Computed values

At the ωB97M-V/SMD//B3LYP-D4 level, the transition state in the aqueous cleavage of the Zr-O bond of ZrF3-OSi(OH)3 (a cluster model of a silicate of Zr) by water (3 further explicit waters, in pure water, hydrolysis; at this point: Zr-O breaks) shows a Zr-O Wiberg bond order (bond to the leaving group) of 0.11, an intrinsic atomic orbital charge on the central Zr of 1.88 e and an intrinsic atomic orbital charge on the leaving O of -0.89 e.

At the RPBE//r2SCAN+rVV10 level, the ligand transfer O* + GeF4 → O-GeF3* + F*, which hands F to a top Si atom (originally bonded to 4 O) on a-SiO₂ with 1.4 free OH/nm² (1.45 nm² surface cell) (remark: not checked against measurements; one patch of a glass that a learned potential made; the site is in a strained three-membered ring; the surface is metastable, as it has a lower form) shows an adsorption energy before reaction (negative if bound) of 0.48 eV and a reaction energy (from the separated reactants to the product) of -1.03 eV.

According to optB88-vdW//rev-vdW-DF2, Ir(COD)(Cp)(ads) + O(ads) → Ir(cyclo[CCH₂CH₂CHCHCH₂CH₂CH])(Cp)(ads) + OH(ads) on Ir(100) (cod: 1,5-cyclooctadiene) (remark: the same calculation in rev-vdW-DF2 missed its lab check; a lower path, on which other bonds change too, may exist; a much lower path may exist) has an activation barrier from the separately adsorbed reactants of 1.73 eV.

According to optB88-vdW on rev-vdW-DF2 geometries, an ordered monolayer of the thiol C18H38S (R-SH → RS* + H*, R = octadecyl, H* on a surface anion) on bare α-Al2O3(0001) (remark: this kind of calculation missed its lab check) has a packing density with the lowest energy per molecule (out of 2.56, 3.41 and 5.11) of 3.41 molecules/nm².

At the r²SCAN level, an O atom (bonded to 1 Ga and 2 Zn; 3.21 Å from the defect) at interstitial H (charge -1; as a hydroxyl; nearest metals Ga at 2.2 Å, Ga at 2.5 Å, Zn at 2.6 Å, Zn at 2.6 Å and Zn at 2.9 Å) in amorphous Ga-Zn-O with Ga:Zn = 1:5 (remark: not checked against measurements; a learned potential made the glass; it may ionize in a larger cell; metals trap two of the electrons, and in HSE06 such forms are almost never as stable as charge +1; without the cell's charged background, about 0.2 eV higher per unit of positive charge; with the core hole its sign may differ) shows an initial-state O 1s binding-energy shift (relative to its element's mean in the defect-free film) of -0.45 eV and an initial-state O 1s binding-energy shift (relative to the same atom without the defect) of -0.20 eV.

According to HSE06, a C dangling bond (backed by three Si) with added Cl near the interface of Al2O3 on 4H-SiC(0001) (1.1 Å into the 4H-SiC from interface 2, the C face, (000-1), of 4H-SiC against Al2O3) (remark: one site in one model; the site was built around H, so may be tight; a lower structure may be missing; the passivant doesn't stay bonded at the defect; the defect moves or rebonds away from this site; its depth differs with its charge; not checked against measurements) has a binding energy (positive if bound) relative to a free Cl atom (charge -1 before and after) of 1.08 eV, a binding energy (positive if bound) relative to a free Cl atom (Fermi level at mid-gap of 4H-SiC) of 1.08 eV and a binding energy (positive if bound) relative to a free Cl atom (Fermi level at the CBM of 4H-SiC) of 2.62 eV.

According to r2SCAN-D4//ωB97X-D3(BJ), the reactant complex of the gas-phase ligand exchange B(CH3)3 + SiH3N(CH3)2 → B(CH3)2(N(CH3)2) + SiH3CH3 (singlet state) (remark: not checked against measurements) has an enthalpy at 298 K relative to the separated reactants of -38.8 kJ/mol.

At the DD-PBE0 on HSE06 geometries level, a Ti-for-Hf substitution neighboring interstitial Li (Ti_Hf–Liᵢ) in monoclinic hafnium dioxide (charge -1, spin 1, about C1 symmetry, nucleus: Li with 5 O at 1.88 to 2.14 Å, 1 Ti at 2.31 Å and 1 Hf at 2.67 Å, part of the defect, 2.31 Å from the atom with the most spin) shows an isotropic ⁷Li hyperfine coupling a of 9.28 MHz, an axial ⁷Li hyperfine coupling b (A∥ = a + 2b) of 2.66 MHz, a quadrupole coupling eQVzz/h of ⁷Li of -0.24 MHz and a net spin on the atom (in its Voronoi cell) of 0.048 electrons.

At the HSE06 on r2SCAN geometries level, interstitial Ir in amorphous Nb₂O₅ (charge q = +3, average of all cells) (remark: not checked against measurements; a learned potential made the glass; a lower path may be missing; a saddle is unconfirmed; the glass settles at the lowest site, which raises the barrier) shows a barrier to migrate 10 Å from its lowest site of 3.17 eV.

According to PBEsol ΔSCF on r2SCAN+rVV10 geometries, a C atom (in CH3Cl2Si; bonded to 3 H and Si) of reacted SiMeCl3 (split into CH3Cl2Si (on O and Zr) and Cl (on Zr)) on clean m-ZrO₂(1̄11) (surface coverage 0.75 nm⁻²) (remark: not checked against measurements; other products may be lower) has a core-level C 1s binding-energy shift (relative to C bonded to 3 H and Si in gaseous SiMeCl3) of -0.94 eV.

At the HSE06 level, Y on Zr's site next to a vacancy of O in HfZrO4 (Pc) (polar orthorhombic phase, Hf and Zr in alternate (001) planes, charge 0, spin 1/2, on the O site with 1 Hf and 2 Zr at a mean 2.11 Å, about C1 symmetry, nucleus: O with 2 Hf at 2.08 to 2.16 Å, 1 Zr at 2.13 Å and 1 Y at 3.00 Å, 4.78 Å from the atom with the most spin) shows a principal ¹⁷O hyperfine value (smallest in size) of -4.84 MHz, a principal ¹⁷O hyperfine value (middle in size) of -4.87 MHz, a principal ¹⁷O hyperfine value (largest in size) of -15.0 MHz and a core-polarization part of the isotropic ¹⁷O hyperfine coupling of 2.44 MHz.

According to r2SCAN+rVV10, a CaTiO₃–CaHfO₃ perovskite superlattice with (001) orientation (alternating 1 and 1 cation layers, zero stress, space group P21, pseudocubic axes with a ≤ b) (remark: this method missed its lab check; the cell is polar, so this may be a frozen ferroelectric's response) has a soft-mode frequency along a of 99 cm-1, a soft-mode frequency along b of 147 cm-1, a soft-mode frequency along c of 132 cm-1, a soft-mode share of the ionic permittivity along a of 0.12, a soft-mode share of the ionic permittivity along b of 0.16 and a soft-mode share of the ionic permittivity along c of 0.10.

According to r²SCAN, an O atom (bonded to 2 In and 1 Ga; to 2 In and 2 Ga without the defect; 2.57 Å from the defect) at interstitial H (charge -1; as a hydroxyl; nearest metals Ga at 2.4 Å, In at 2.7 Å, Ga at 2.8 Å, Ga at 3.0 Å and Ga at 3.0 Å) in amorphous 3:2:1 indium-gallium-zinc oxide (remark: such values missed their lab check; a learned potential made the glass; metals trap two of the electrons, and in HSE06 such forms are almost never as stable as charge +1) has a quadrupole coupling C_Q of ¹⁷O of 3.16 MHz and a field-gradient asymmetry η of 0.86.

According to HSE06, O_i near the a-HfO₂/a-SiO₂ interface (1.0 Å into amorphous HfO₂ from interface 2, bonded to 2 Hf + 1 O at charge +2 and to 2 Hf + 1 Si at charge -2) (remark: one site in one model; a metastable level; this method missed its lab check; includes rebonding) has a mass-weighted displacement ΔQ between the charge states (+2/+1) of 4.7 amu^½ Å.

At the r2SCAN+rVV10 level, the reaction Hf(NMe2)4* → Hf vacancy + Hf(NMe2)4(g) at a top Hf atom (originally bonded to 6 F) on HfF₄ in amorphous form (1.39 nm² surface cell) (remark: not checked against measurements; a state may be metastable; one site of one small amorphous model) shows a desorption energy of the etch product of 2.55 eV.

At the r²SCAN level, an O atom (bonded to 1 In and 2 Ga; 2.63 Å from the defect) (the lower in coupling of 2 such) at an O vacancy holding two H (charge 0; as two H on metals; the missing O was bonded to 3 Ga; nearest metals Ga at 1.9 Å, Ga at 2.3 Å, Ga at 2.4 Å, Ga at 2.9 Å and Ga at 3.0 Å) in amorphous In-Ga oxide (In:Ga = 1:2) (remark: such values missed their lab check; a learned potential made the glass) shows a quadrupole coupling C_Q of ¹⁷O of 3.93 MHz and a field-gradient asymmetry η of 0.61.